{"compound": "rock-salt NbN(100)/NaScO₂(101̄4) stack, lattice match 2", "method": "r2SCAN+rVV10", "shortest distance across [Å]": 2.46, "interface dipole [eV]": 0.940}
{"compound": "AuPt on amorphous HfSiO4", "method": "r2SCAN with HSE06 band edges", "remark": "a learned potential made the glass; doubtful", "hole barrier [eV]": 3.44}
{"compound": "WTeS/Cu₂WS₄ vdW heterojunction", "method": "HSE06 with r2SCAN's spin-orbit shift", "computed lower sheet's gap [eV]": 2.48, "computed upper sheet's gap [eV]": 1.65}
{"compound": "Na₂O(110)/cubic ZnS(110)", "method": "r2SCAN+rVV10 with HSE06 band edges", "valence offset (film less substrate) [eV]": -1.32, "conduction offset (film less substrate) [eV]": -1.13}
{"compound": "Na₂Se(111)/SbI₃(0001)", "method": "r2SCAN+rVV10 with HSE06 band edges", "valence offset (film less substrate) [eV]": 1.18, "conduction offset (film less substrate) [eV]": 1.94}
{"compound": "Hf₀.₆Si₀.₄O₂ in contact with 4H-SiC", "method": "r2SCAN with hybrid band edges", "remark": "a learned potential made the glass", "hole barrier [eV]": 2.46}
{"compound": "Cu(111)/PtSe₂(0001) stack", "method": "r2SCAN+rVV10", "work of separation [J/m²]": 1.27, "shortest distance across [Å]": 2.36, "contact potential [eV]": 0.0497}
{"compound": "FeN", "space_group": "F-43m", "method": "r2SCAN", "shear modulus [GPa]": 61, "Young's modulus [GPa]": 163}
{"compound": "Pm-3m TiIr3(110) on C2/m SrBi2O4(100)", "method": "r2SCAN+rVV10", "remark": "this method failed a lab check: work of separation", "work of separation [J/m²]": 1.26}
{"compound": "Ag(111)–HfO₂(210) (polar orthorhombic hafnia type) interface", "method": "r2SCAN+rVV10", "spacing [Å]": 2.07}
{"compound": "ML MoSi₂N₄ contacted by Sc(0001)", "method": "r2SCAN+rVV10 with HSE06 band edges", "remark": "this method failed a lab check: a barrier's change between two contacts, against spectra", "electron barrier [eV]": -0.118, "hole barrier [eV]": 2.49}
{"compound": "TaAs₂(100)/CaZn₂P₂(0001) stack", "method": "r2SCAN+rVV10", "shortest distance across [Å]": 2.44, "interface dipole [eV]": 0.748}
{"compound": "Fm-3m MgO(100) on P3121 Te(10-10)", "method": "r2SCAN+rVV10 with HSE06 band edges", "valence offset (film less substrate) [eV]": -1.79, "conduction offset (film less substrate) [eV]": 4.49}
{"compound": "hexagonal La(0001) on a ZnGeP₂(110) substrate", "method": "r2SCAN+rVV10 with HSE06 band edges", "remark": "this method failed a lab check: a barrier's change between two metals on one substrate", "electron barrier [eV]": 0.651, "hole barrier [eV]": 1.22}
{"compound": "BaMoO₃(110)/Ga₂AsP(100) [zincblende (110)] stack", "method": "r2SCAN+rVV10", "remark": "this method failed a lab check: work of separation", "work of separation [J/m²]": 1.36}
{"compound": "P-1 Ca2V2O7(101) on Pca21 ZrO2(100), fit 2", "method": "r2SCAN+rVV10 with HSE06 band edges", "valence offset (film less substrate) [eV]": 0.162, "conduction offset (film less substrate) [eV]": -0.829}